{"formula": "La-Ag-Sn compound La5AgSn3", "sg": "P63/mcm, no. 193", "xc": "r2SCAN meta-GGA", "single-crystal elastic constant C11 [GPa]": 99.9, "single-crystal elastic constant C12 [GPa]": 42.3, "single-crystal elastic constant C13 [GPa]": 32.4, "single-crystal elastic constant C33 [GPa]": 71.0, "single-crystal elastic constant C44 [GPa]": 28.1}
{"formula": "Zr3Rh2", "sg": "P4/mmm", "xc": "r2SCAN meta-GGA", "L* (CIELAB colour)": 78, "a* (CIELAB colour)": 3, "CIELAB b*": 12, "CIELAB chroma C*": 12}
{"formula": "La3Au4Zn2", "sg": "C2/m", "xc": "r2SCAN meta-GGA", "optical dielectric constant (real part, 633 nm)": -12, "imaginary part of the relative permittivity at 633 nm": 10}
{"formula": "Hf2Ti3In2", "sg": "C2/m", "xc": "r2SCAN meta-GGA", "largest magnetic moment from the spin density integrated over an atomic sphere [Bohr magnetons]": 1.13}